First-principles data

Task: estimate the DFT-r2SCAN result for the barium gold oxide BaAuO₂ [C2/m, monoclinic].
Answer: V/N 18.1 Å3/atom